DFT results

r2SCAN+rVV10 run on Sr₂FeCuO₄ (Amm2, no. 38), 1/1 superlattice finished: theoretical band gap = 0.00 eV
PBEsol run on BiInO₃ (P6₃/mmc, no. 194) finished: ΔEf = -1.36 eV atom⁻¹
MN15-L run on 1T-NbS2 (P-3m1) finished: electronic density of states near the Fermi level (within about 0.4 eV) = 0.517 states/eV per atom
PBEsol run on NbVC₂ (Pmmm, no. 47), 3/3 superlattice finished: θD from the mean sound velocity = 827.4 K
HISS+SOC run on PbAt₂, nanosheet finished: electron affinity (EA) = 4.42 eV
r2SCAN run on FeIr₄ZnGa₂ (P4/mmm, no. 123) finished: compression modulus = 250 GPa
HSE03 run on KAu₂As (I4̄2d, no. 122) finished: theoretical band gap = 1.11 eV
mBEEF run on NbFeCo₄ (F4̄3m, no. 216) finished: magnetic moment = 1.33 μB per atom
PBEsol run on AgPtCu₂ (P2/m, no. 10), 1/1 superlattice finished: V/N = 13.8 A^3/atom
AM05 run on ScTiRuCo (P4mm) (remark: doubtful: it includes the strain energy of another functional's geometry) finished: ΔEf = -0.49 eV atom⁻¹
r2SCAN+rVV10 run on TaSbRh₆ (P4/mmm, no. 123), 1/1 superlattice (remark: doubtful: it includes the strain energy of another functional's geometry) finished: ΔEf = -0.48 eV atom⁻¹
HSE06 run on RbCs₂Cu₃P₂ (R3̄m, no. 166) finished: volumetric mass density = 4.329 g/cm^3, nearest-neighbor distance averaged over all atoms = 2.775 Å, lattice constant a = 6.282 Å, cell length c = 20.33 Å, average distance from Cs to its 14 nearest neighbors = 3.723 Å
r2SCAN run on Lu₃AlO (Pm3̄m, no. 221) finished: V/N = 19.3 A^3/atom
optPBE-vdW run on VMoGe₄ (Cmmm, no. 65), 1/1 superlattice finished: theoretical band gap = 0.00 eV
MACE-MPA-0 (machine-learned potential) run on LaCeCu₂Si₂ (P3̄m1, no. 164), 1/1 superlattice finished: V/N = 20.7 A^3/atom
HSE06 run on VPdIr₄ (C2/m, no. 12) finished: theoretical band gap = 0.00 eV